Calculated properties

scandium iridium silicide Sc₆Ir₁₆Si₇ (space group Fm3̄m), (2 1 0) surface plane by r2SCAN → surface energy γ 2.1 J/m2
Ni-Pd compound Ni₂Pd₃ (space group I4/mmm), (7 1 0) surface plane by r2SCAN → surface energy γ 1.6 J/m2
Be₂Mg₂N₂O (space group R3̄m) by r2SCAN → elastic shear modulus 165 GPa, modulus of elasticity in tension 382 GPa
CoLiO₄P (space group Cc) by HSE06 → ΔE_f -2.2 eV atom⁻¹
CsTaS4 (space group P21) by G₀W₀@r2SCAN → minimum direct band gap E_g (G0W0 on r2SCAN) 2.17 eV, energy difference between the lowest direct and fundamental quasiparticle gaps (G₀W₀, r²SCAN starting point) 0.12 eV
barium gallium molybdenum sulfide BaGa₂MoS₆ (space group P2₁) by r2SCAN → ΔE_f -1.2 eV atom⁻¹
AlGaSbSe (space group P3̄m1) by r2SCAN+rVV10 → atomic volume 27 A^3/atom
V-Ni compound V₅Ni (space group Cmmm) by r2SCAN → largest atom-resolved magnetic moment 0.97 Bohr magnetons, spontaneous magnetization 0.11 T, abs((N_↑ − N_↓)/(N_↑ + N_↓)) at E_F 19 %
Sc5MgSi (space group P21/m) by r2SCAN (remark: the magnetic order is undecided) → magnetic moment per atom 0.0 μB/atom
nickel rhodium selenide NiRhSe₄ (space group P2₁/c) by r2SCAN → atomic volume 18 A^3/atom
indium vanadium telluride In₂V₂Te₅ (space group P3̄m1) by r2SCAN+rVV10 → ΔE_f -0.5 eV atom⁻¹
ZrTiVO6 (space group P2/c) by r2SCAN+U → ΔE_f -3.2 eV atom⁻¹